Computed values

crystal, case, method, remark, result
the reaction CH3NCH* → CH3NC* + H* on Al/Ir-terminated IrAl(110), -, optB88-vdW//rev-vdW-DF2, not checked against measurements, ΔE_rxn (species adsorbed separately) -0.21 eV
freestanding rutile-type TiO2 (P42/mnm) nanosheet with (101) faces and a thickness of 10 cation layers, clean surface, r²SCAN+rVV10, not checked against measurements, "effective coordination number (ECN) in cation layer 1 from the surface, top and bottom averaged 4.3; effective coordination number (ECN) in cation layer 2 from the surface, top and bottom averaged 5.8; effective coordination number (ECN) in cation layer 3 from the surface, top and bottom averaged 5.9; effective coordination number (ECN) in cation layer 4 from the surface, top and bottom averaged 6.0; effective coordination number (ECN) in cation layer 5 from the surface, top and bottom averaged 6.0"